Simulation summary

Lu2CBi (P63/mmc) | r2SCAN | theoretical E_gap 0.00 eV
AgCuCdSiS4 (I-4) | AMSET without the carriers' screening of phonons (r²SCAN's bands fitted to HSE06's, with spin-orbit coupling) | fraction of hole scattering due to polar phonons in the pure crystal at 300 K 93 % | AMSET p-type PF_best/PF_worst at 300 K and the optimal doping for the best axis 2.6 | AMSET best-axis power factor S²σ at optimal hole doping at 300 K 12.0 μW/(cm K²) | electrical conductivity σ computed with AMSET for 10¹⁹ cm⁻³ hole doping at 300 K 18 S/cm | hole mobility at p = 10¹⁹ cm⁻³ and 300 K (AMSET) 11 cm²/Vs
K2TeO3 (P-3, trigonal) | DD-r²SCANH with spin-orbit coupling | theoretical E_gap 6.71 eV
MnIrO4 (I41md, tetragonal) | r2SCAN (remark: without scattering by spins) | κL along a at 300 K (BTE, r2SCAN) 43.79 W/m-K | b-axis κl at T = 300 K obtained by solving the BTE with the r²SCAN functional 43.79 W/m-K | c-axis κ_lat at 300 K from first-principles Boltzmann transport (r²SCAN) 53.41 W/m-K | average LTC at 300 K excluding isotope scattering, from r2SCAN Boltzmann transport calculations 47.30 W/m-K | maximum directional lattice thermal conductivity at 300 K from the Boltzmann transport equation with r2SCAN 53.41 W/m-K
MgZn3O4 (Cm), (10-1) surface | r²SCAN+rVV10 | γ_surf 1.39 J/m²
Ba3Ag2 (R-3, rhombohedral) | r²SCAN+rVV10 (remark: the magnetic order is undecided) | magnetic moment per atom 0.06 μB/atom
Ca2AgIn (Fm-3m, cubic) | r2SCAN | theoretical density 4.71 g/cm3 | signed distance to the hull of all other phases (positive above) 28 meV/atom | cohesive energy per atom 2.78 eV/atom | N(EF) 0.59 per eV per atom
SbPO4 (P21/m, monoclinic) | AMSET without the carriers' screening of phonons (r²SCAN's bands fitted to HSE06's, with spin-orbit coupling) | μp at 600 K from AMSET 3 cm²/Vs | maximum p-type power factor at 600 K from AMSET 2.9 μW/(cm K²) | p-type Seebeck coefficient S (10¹⁹ cm⁻³, 600 K, AMSET) 421 uV/K | figure of merit zT at 600 K and optimal hole doping, using an assumed value of κl 0.15 | hole mobility μh at 600 K along the second-highest-mobility axis (AMSET) 4 cm²/Vs | Fröhlich scattering rate for holes in the pristine material at 600 K 526.6 per ps
La4Mg (I4/mmm, tetragonal) | r2SCAN | rigidity modulus 19 GPa | Young modulus 46 GPa
CeHf7O16 (P1), (011) surface | r2SCAN | γ_surf 1.32 J/m²
Pt3Si4 (C2/m, monoclinic), (2 0 -1) surface | r2SCAN | γ_surf 1.09 J/m²
BaZr2O5 (C2/m, monoclinic), (0 0 1) surface | r2SCAN | γ_surf 0.83 J/m²